Ni13Pt2 intermetallic (No. 2) | DFT (r2SCAN) | rigidity modulus: 84 GPa | E-modulus: 222 GPa
Ba3MgNb2O9 (barium magnesium niobate) (No. 164) | r²SCAN+rVV10 | rigidity modulus: 91 GPa | E-modulus: 227 GPa
TiNb2B4 (Immm) | DFT (r2SCAN) | rigidity modulus: 226 GPa | E-modulus: 530 GPa
BaCuTe2 (P4/nmm) | r²SCAN+rVV10 | rigidity modulus: 16 GPa | E-modulus: 42 GPa